First-principles data

Formula & Case & Theory & Remark & Intrinsic-atomic-orbital (IAO) charge of C (ground state) [e] \\
\hline
nitrogen-containing SiO$_{2}$ on the ±(0001) surfaces of 4H-SiC & C atom (bonded to 1 H at 1.10 Å and 3 Si at 1.92 to 2.15 Å; 2.2 Å from the defect's centre; 0.9 Å into the amorphous SiO2 from the interface at the Si face (0001) of 4H-SiC) at an O vacancy (charge +2; 2.0 Å into the amorphous SiO2 from the interface at the Si face (0001) of 4H-SiC) in a stack & HSE06 & one small model of the interface; atoms move off their sites & -0.90 \\